Computed values

## missing silicon atom near the interface of pseudomorphic Si0.75Ge0.25 on Si(001), 2.0 Å into the Si from interface 1, at a site bonded to 4 Si
HISS results
remark: one site in one model; a nearby site is lower; a lower state of another sort isn't counted; the same calculation in HSE06 missed its lab check
U_eff (q = +1): 0.33 eV
U_eff (q = 0): 0.42 eV
U_eff (q = -1): 0.33 eV

## gas-phase reaction Ru(CO)4(SMe2) → Ru(CO)4 + Me2S
a collision-limit estimate on CCSD(T)//PBE0-D3(BJ) results
remark: not checked against measurements
log10(k∞,max/s⁻¹) at 200 °C: 7.0
log10(k∞,max/s⁻¹) at 300 °C: 9.0
log10(k∞,max/s⁻¹) at 400 °C: 10.5

## Si-substituted Hf0.5Zr0.5O2 with the tetragonal P42/nmc structure and an Si cation fraction of 18.8%, stress-free, one quasi-random Hf13Zr13Si6O64 cell
PBEsol results
remark: the same calculation in r2SCAN+rVV10 missed its lab check; the tetragonal cell is distorted, and is tetragonal only on average; the cell is held, and may deform if free
mean strain-clamped static permittivity, electronic plus ionic: 28.8
lowest principal low-frequency permittivity at constant strain, electronic plus ionic: 21.5
intermediate principal component of the static permittivity tensor (clamped): 27.2
highest principal static k value at fixed strain: 37.8

## a-HfO2 slab with 6.7 surface OH per nm², (cyclopentadienyl)tris(dimethylamido)hafnium adsorbed on a full inhibitor layer of butyltrihydroxysilane (bound by Si(nBu)(OH)3 + OH* → SiC4H11O3* + H2O; 4.2 per nm²), 1.19 nm² cell
ωB97M-V//r2SCAN+rVV10 results
remark: not checked against measurements; one patch of a glass that a learned potential made; the reference layer relaxed to a lower form
molecular adsorption energy (negative if bound): -0.97 eV

## PtBi2 (space group P31m), r2SCAN structure
HSE06 results
remark: without dispersion, so weakly bound layers or chains may lie too far apart
average Fermi velocity: 7.14 ×10⁵ m/s

## Si–N bond-breaking reaction between H3PO4 and Si(OH)2-NH in the Si3N4 model ring Si(OH)2NH(SiH2NH)2 under aqueous conditions, 3 further explicit waters, etchant at 1 mol/L, associative path
ωB97M-V/SMD//B3LYP-D4 results
remark: this method missed its lab check; ωB97M-V's Si-N barriers are far below those from measured etch rates
Gibbs free energy barrier at 25 °C (largest rise from the reactants or any preceding minimum): 30.3 kJ/mol
base-10 logarithm of the per-bond Eyring rate in s⁻¹ at 25 °C and an etchant concentration of 1 mol L⁻¹: 7.5
Eyring log(k2/M⁻¹ s⁻¹) per bond at 25 °C and infinite dilution: 7.5

## a-Al3O3N, one He atom, at one cell's lowest site, centred 2.18 Å from the nearest atom of the undisturbed glass, closest contact He to Al 2.20 Å
PBE0-D3(BJ) on r2SCAN+rVV10 geometries results
remark: not checked against measurements; a learned potential made the glass
binding energy of the dissolved species in the host (free gas as zero, negative if bound): 0.33 eV

## BaRu2P2 (space group I4/mmm), r2SCAN structure
LAK results
average Fermi velocity: 5.37 ×10⁵ m/s

## amorphous InGaZnO_x (In/Ga/Zn molar ratio 1/1/2), O atom (neighbours In at 2.12 Å (which has 6 O), Zn at 2.14 Å (5 O), In at 2.16 Å (5 O), Zn at 2.17 Å (5 O)), defect-free, quenched sample 2, 1 eV broadening, energy scale calibrated to ZnO's measured peak
r2SCAN with a full core hole results
remark: not checked against measurements; a learned potential made the glass
O K-edge absorption cross section at the 1st of 3 peaks: 0.82 Mb
X-ray absorption cross-section σ at the 2nd of 3 O K-edge peaks: 0.81 Mb
oxygen K-edge X-ray absorption cross section at peak 3 of 3: 0.35 Mb

## hydroxylated tetragonal SrTiO3(001), SrO-ended, with 3.3 OH that bridge two Sr and 3.3 lattice OH per nm², etch step *Sr + *OH + HCl(g) → *Sr-Cl + H2O(g) (HCl turning OH into H2O, with its Cl going to Sr), 1.21 nm² cell
ωB97M-V//r2SCAN+rVV10 results
remark: not checked against measurements; a better way to the gas may need less; the surface is metastable, as it has a lower form
desorption energy of the volatile product: 1.17 eV

## stack of nitrided SiO2 on Si(110), interface 1
TASK results
remark: one small model of the interface; the same calculation in HSE06 missed its lab check
valence-band offset between Si and amorphous SiO2, positive when the Si VBM is higher: 3.28 eV
CBO, CBM of a-SiO2 minus CBM of Si: 4.22 eV

## t-HfO2:Al (P42/nmc) with 12.5% Al on the cation sublattice and 3.12% charge-compensating V_O on the O sublattice, stress-free, one quasi-random Hf28Al4O62 cell
HSE06 results
remark: not checked against measurements; the tetragonal cell is distorted, and is tetragonal only on average
calculated VBM–CBM gap (counting any defect levels): 5.93 eV

## amidinate ligand loss Al(Me-amd)(C2H5)* → Al(C2H5)* + Me-amd* on mixed Al/Ni-terminated NiAl(110), Me-amd: N,N'-dimethylacetamidinate
harmonic transition-state theory on r2SCAN+rVV10//rev-vdW-DF2 results
remark: the same calculation in rev-vdW-DF2 missed its lab check on barriers; DFT didn't follow the whole path
log10 of the forward rate constant in s⁻¹ at 200 °C: 6.3
log10 of the forward rate constant in s⁻¹ at 300 °C: 7.2
log10 of the forward rate constant in s⁻¹ at 400 °C: 7.9
log10 kb (s⁻¹ per site, unit coverages) at 300 °C: 10.7

## reaction CH* → C* + H* on Mo/Si-terminated tetragonal MoSi2(110)
rev-vdW-DF2 results
remark: not checked against measurements
surface reaction energy ΔE, each adsorbate in its own cell: 0.88 eV

## wurtzite Al0.67Sc0.33N with O on 6.25% of the anion sites and compensating vacancies on 2.08% of the cation sites, stress-free, one quasi-random Al31Sc16N45O3 cell, lowest unconstrained path found for polarization reversal in 48 formula units
r²SCAN results
remark: not checked against measurements
transition-state energy for polarization switching, relative to the initial polar state: 61.0 meV per formula unit

## fcc ScH2
rev-vdW-DF2 results
remark: not checked against measurements
ΔHf: -0.72 eV/atom
measured: formation enthalpy -200 kJ/mol

## CH3CH2OH adsorbed on Cu(111)
r2SCAN+rVV10//rev-vdW-DF2 results
remark: the same calculation in rev-vdW-DF2 missed its lab check on binding energies
Gibbs adsorption energy within the harmonic approximation at 200 °C and 10 Pa: 0.50 eV
Gibbs adsorption energy within the harmonic approximation at 300 °C and 10 Pa: 0.73 eV
Gibbs adsorption energy within the harmonic approximation at 400 °C and 10 Pa: 0.96 eV

## 4H-SiC, selenium incorporated on the carbon sublattice, on the hexagonal site of C, net spin 1 μB at charge +1 and 0 μB at charge 0
DD-r2SCAN results
transition level ε(+1/0) measured from the VBM: 2.93 eV
transition level ε(+1/0) measured down from the CBM: 0.57 eV

## single gas-phase pair of neutral O and Te atoms, lowest electronic state found, classical scattering by the repulsive part of the potential, O striking Te at rest, by laboratory energy
scalar-relativistic r2SCAN results
remark: not checked against measurements
nuclear stopping cross section at 113 eV: 70.1 eV Å²
nuclear stopping cross section at 338 eV: 125 eV Å²
nuclear stopping cross section at 1125 eV: 203 eV Å²
nuclear stopping cross section at 3376 eV: 278 eV Å²

## gas-phase reaction SeH(OiPr) → SeH2 + Me2CO
r2SCAN-D4//PBE0-D3(BJ) results
remark: not checked against measurements
ΔH(298 K) of reaction: -56.6 kJ/mol

## Si(001)-(2×1):Cl surface, apart from the reacting sites, reaction SiCl2(g) → SiCl2* (addition to dangling bonds; the Si atom bridges the two sites) at the two atoms of one dimer (bare Ge and bare Ge), 2.36 nm² cell
r2SCAN+rVV10 results
remark: not checked against measurements; one of the step's bonds has already formed
E_ads of the unreacted molecule (negative = bound): -1.45 eV

## diamond cubic Si, interstitial carbon, charge -1, Cs symmetry, local vibrational mode: the highest of 2
RPBE at r2SCAN's lattice results
harmonic vibrational frequency (64-site supercell, single k-point): 995 1/cm

## gas-phase dissociative ionization e⁻ + AlH(NEt2) → AlH + NEt2⁺ (rearranged) + 2 e⁻
CCSD(T)//ωB97X-D3(BJ) results
remark: not checked against measurements
thermodynamic threshold (T = 0 K): 7.57 eV

## diffusion of the O self-interstitial along the (101) twin boundary in monoclinic ZrO2, charge -2
r²SCAN results
remark: not checked against measurements; no finite-size charge correction
Em along [010]: 0.71 eV
Em along [-101]: 0.56 eV
minimum migration barrier over directions, relative to the bulk value: 0.36 eV